DFT results

With DFT-r2SCAN, we obtain for trigonal Au₃Cu₂ (#164) (uniaxial strain ∥ [112̄0]: +3.6%, transverse dimensions constant) a mean distance to the nearest neighbour of 2.606 Å, a shortest distance from Au to its first shell of neighbours of 2.602 Å and a longest distance from Au to its first shell of neighbours of 3.125 Å.
Calculations on Ag2CdGeSe3Te (Cm) (+1% uniaxial strain along [100]) with HSE12s yield a calculated smallest direct gap of 0.788 eV.
Calculations on trigonal Cr₂PdTe₆ (#162) (uniaxial strain ∥ [112̄0]: +1%, transverse dimensions constant) with rev-vdW-DF2 yield a calculated band gap of 0.00 eV.
Calculations on monoclinic ordered LaSi₀.₂₅Ge₀.₇₅ (#8) with DFT (LDA) yield a density of states within about 0.2 eV of the Fermi level of 0.900 states/eV per atom.
Calculations on Ag4Pb (R-3m) with MACE-MPA-0 (machine-learned potential) yield an elastic constant C44 of 14.09 GPa, a Poisson's ratio (Hill average) of 0.380, a longitudinal speed of sound in a polycrystal of 2.692 km/s, a transverse speed of sound in a polycrystal of 1.185 km/s and an elastic Debye temperature of 144.6 K.
With DFT-r2SCAN, we obtain for orthorhombic Mo₃RuIrPt (#38) (under 8 GPa pressure) a longest distance from Pt to its first shell of neighbours of 2.815 Å and a change in volume of -2.462 %.
With DFT-r2SCAN, we obtain for L12 NbCo₃ (#221) (-1.6% axial strain in the [001] direction) a volume of 11.6 Å³/atom.
With PET-MAD-S 1.6 (machine-learned potential), we obtain for Ag8In3Bi (R3m) a formation energy of 0.05 eV/atom.
Calculations on Ti5Ga (Cmmm) with DFT-r2SCAN (remark: doubtful: it includes the strain energy of another functional's geometry) yield a formation energy of -0.20 eV/atom.
Calculations on tetragonal ordered MgS₀.₅Se₀.₅ (#122) with DFT-PBEsol yield a formation energy of -1.31 eV/atom.
Calculations on monoclinic Pb₂P₂O₇ (lead pyrophosphate) (#12) with LC-ωPBE yield an onset of strong absorption (10 per μm) of 10.41 eV, a reflectance at 589 nm of 5.356 %, a refractive index at 589 nm of 1.602, an extinction coefficient at 589 nm of 0.000, a refractive index at 193 nm of 1.698 and an extinction coefficient at 193 nm of 0.000.
With PBEsol+D3, we obtain for tetragonal Al₂CS (#122) a formation energy of -0.63 eV/atom.
With DFT-PBEsol, we obtain for Al5As4Sb (I-4) (+2.25% uniaxial strain along [001]) a hole mass (harmonic mean over directions) of 0.220 m_e, an energy relative to the unstrained cell of 2.575 meV/atom and a uniaxial stress, positive in tension of 1.585 GPa.
With mBJ, we obtain for trigonal Mg₂BeCd₃Te₆ (#156) (-0.5% isotropic strain within the (0001) plane) an electron effective mass of 0.20 m_e.
With DFT-r2SCAN, we obtain for rhombohedral AgNi₈In₃ (#160) a lattice constant a of 4.836 Å, a lattice constant c of 23.69 Å, a density of 9.571 g/cm³, a mean distance to the nearest neighbour of 2.533 Å, a shortest distance from Ag to its first shell of neighbours of 2.806 Å and a longest distance from Ag to its first shell of neighbours of 2.914 Å.
Calculations on trigonal Ge₂Bi₂S₅ (#164) (P3̄m1 ordered phase, 29% dissimilar pairs) with r2SCAN+rVV10 yield a volume of 23.2 Å³/atom.